At the r²SCAN+rVV10//rev-vdW-DF2 level, CH3CH2CH2CH on Rh(211) (remark: the same calculation in rev-vdW-DF2 missed its lab check; the slab's lower magnetic state isn't used) shows a formation energy (against CH4(g) and H2(g)) of 2.17 eV.
At the r²SCAN+rVV10//rev-vdW-DF2 level, CHCHCCHCH on Cu(111) (remark: the same calculation in rev-vdW-DF2 missed its lab check) shows a formation energy (against CH4(g) and H2(g)) of 7.39 eV.
According to DFT (r2SCAN), F on O's site in amorphous In-Ga oxide (In:Ga = 3:1) (at an O site originally bonded to Ga at 1.89 Å, Ga at 1.98 Å, In at 2.15 Å, In at 2.45 Å, Fermi level at the conduction band minimum, against ½F2 and ½O2) (remark: a learned potential made the glass; not checked against measurements; one site in one model) has a formation energy (charge +1) of -1.19 eV.
At the DFT (r2SCAN) level, N2 as a molecular interstitial in a low-density model of amorphous InGaZnO4 at 5.53 g/cm³ (site next to a void, relaxing at q = 0 to an N2 molecule with no N–metal bonds, Fermi level at the CBM, referenced to gas-phase N2) (remark: a learned potential made the glass; not checked against measurements; without dispersion; one site in one model) shows a formation energy (charge 0) of -0.13 eV.
According to r²SCAN+rVV10//rev-vdW-DF2, Mo(NH2)I4 on Mo/N-terminated β-Mo2N(001) (remark: the same calculation in rev-vdW-DF2 missed its lab check; some starts fell apart, so it may be short-lived) has a formation energy (against Mo(s), HI(g), NH3(g) and H2(g)) of -8.84 eV.
According to RPBE//rev-vdW-DF2, P2 adsorbed on Si-terminated TaSi2(10-12) (remark: the same calculation in rev-vdW-DF2 missed its lab check; the surface itself rearranges) has a formation energy (against PH3(g) and H2(g)) of -1.91 eV.
According to DFT (r2SCAN), substitutional F on the O site in amorphous In-Ga-O (In:Ga = 1:2) (fourfold oxygen site, Ga–O bonds of 1.88, 1.94, 2.03 and 2.07 Å before substitution, εF at the CBM, ½F2 and ½O2 as references) (remark: a learned potential made the glass; not checked against measurements; one site in one model) has a formation energy (charge +1) of -0.59 eV.
At the rev-vdW-DF2 level, Ta(NH3)Cl adsorbed on N-terminated ε-TaN(10-11) (remark: this method missed its lab check; some starts fell apart, so it may be short-lived) shows a formation energy (against Ta(s), HCl(g), NH3(g) and H2(g)) of -2.68 eV.
At the hybrid DFT (HSE06) level, oxygen vacancy (V_O) close to the interface between amorphous ZrO2 and amorphous Al2O3 (depth 4.2 Å in a-ZrO2 from interface 1, site with 3 Zr bonds, Fermi level at the a-ZrO2 valence-band maximum, referenced to O2 molecules) (remark: one site in one model; not checked against measurements) shows a formation energy (charge +1) of 1.81 eV, a formation energy (charge 0) of 6.12 eV, a formation energy (charge -1) of 10.84 eV and a formation energy (charge -2) of 15.64 eV.
According to DFT (r2SCAN), oxygen vacancy (V_O) close to the interface between amorphous Al2O3 and amorphous InGaZn4O7 (0.2 Å deep in a-InGaZn4O7 from interface 2, bonded to 1 Al, 1 In and 1 Zn, for EF at the valence band edge of a-InGaZn4O7 and O2 molecules as the reservoir) (remark: one site in one model; a lower structure may be missing; not checked against measurements) has a formation energy (charge +2) of 1.12 eV.
According to r²SCAN+rVV10//rev-vdW-DF2, CCHCHCHCCHC adsorbed on Ru(10-11) (remark: the same calculation in rev-vdW-DF2 missed its lab check) has a formation energy (against CH4(g) and H2(g)) of 5.97 eV.
At the HISS level, one added water molecule (whole or as two hydroxyls) in amorphous Ga-Zn oxide (Ga:Zn = 1:1) (at a site beside a void where it rests at charge 0 as two hydroxyls, with O bonded to Zn at 1.93 Å, Zn at 2.00 Å, Zn at 2.10 Å, and O bonded to Zn at 1.90 Å, Fermi level at the conduction band minimum, against water vapour) (remark: a learned potential made the glass; not checked against measurements, and a related check on crystals missed; without dispersion; one site in one model) shows a formation energy (charge 0) of -0.65 eV.
According to rev-vdW-DF2, Si(CH3)(OH) on Mo(110) (remark: this method missed its lab check) has a formation energy (against CH4(g), SiH4(g), H2O(g) and H2(g)) of -2.05 eV.
According to DD-PBE0, F on O's site in amorphous In-Zn oxide (In:Zn = 1:2) (at an O site originally bonded to Zn at 1.93 Å, Zn at 2.07 Å, Zn at 2.07 Å, Zn at 2.15 Å, Zn at 2.16 Å, Fermi level at the conduction band minimum, against ½F2 and ½O2) (remark: a learned potential made the glass; not checked against measurements; one site in one model) has a formation energy (charge +1) of -0.80 eV.
According to RPBE//rev-vdW-DF2, SiH3 on Ni/Si-terminated NiSi(111) with 5.2 preadsorbed CH3 per nm² (periodic surface cell of 1.16 square nanometres) (remark: the same calculation in rev-vdW-DF2 missed its lab check on clean surfaces) has a formation energy (against SiH4(g) and H2(g)) of 0.36 eV and a change in adsorption energy from the clean surface (positive if weaker) of 0.89 eV.
At the RPBE//rev-vdW-DF2 level, Ni(CH2CHCH2)(CH2CCH2) adsorbed on the Si-terminated NiSi2(111) surface (remark: the same calculation in rev-vdW-DF2 missed its lab check) shows a formation energy (against Ni(s), CH4(g) and H2(g)) of 6.73 eV.
At the rev-vdW-DF2 level, CH3CHC on Ir(211) (remark: this method missed its lab check) shows a formation energy (against CH4(g) and H2(g)) of 1.75 eV.
According to HISS, interstitial H atom in the vicinity of the a-SiO2/a-InGaZnO4 interface (depth 0.3 Å in a-SiO2 from interface 2, 1 O bonds at charge +1, 1 In + 1 Zn bonds at charge -1, Fermi level at the a-InGaZnO4 valence-band maximum, referenced to H2 molecules) (remark: one site in one model; its depth differs with its charge; not checked against measurements) has a formation energy (charge +1) of -3.59 eV.
According to HISS, Cl on O's site in amorphous In-Ga oxide (In:Ga = 1:1) (at an O site originally bonded to Ga at 1.98 Å, Ga at 2.04 Å, In at 2.16 Å, In at 2.54 Å, Fermi level at the conduction band minimum, against ½Cl2 and ½O2) (remark: a learned potential made the glass; not checked against measurements; one site in one model) has a formation energy (charge +1) of 2.11 eV and a formation energy (charge -1) of 4.39 eV.
At the RPBE//rev-vdW-DF2 level, SiH3* on Si-terminated t-MoSi2(112) (remark: the same calculation in rev-vdW-DF2 missed its lab check) shows a formation energy (against SiH4(g) and H2(g)) of -0.51 eV.
According to rev-vdW-DF2, the CH3CH2CH2CH adsorbate on the Al/Ni-terminated NiAl(110) facet (remark: this method missed its lab check) has a formation energy (against CH4(g) and H2(g)) of 3.24 eV.
At the RPBE//rev-vdW-DF2 level, CHCHCHCC on Ni-terminated δ-Ni2Si(100), indexed with b < a < c (remark: the same calculation in rev-vdW-DF2 missed its lab check) shows a formation energy (against CH4(g) and H2(g)) of 8.32 eV.
According to rev-vdW-DF2, SiF2I adsorbed on Si-terminated ZrSi2(021) (axes c < a < b) (remark: this method missed its lab check) has a formation energy (against HF(g), SiH4(g), HI(g) and H2(g)) of -4.19 eV.
At the optB88-vdW//rev-vdW-DF2 level, W((CH3)3CN)(N(CH3)2)2 adsorbed on W(110) (remark: the same calculation in rev-vdW-DF2 missed its lab check) shows a formation energy (against W(s), CH4(g), NH3(g) and H2(g)) of 3.02 eV.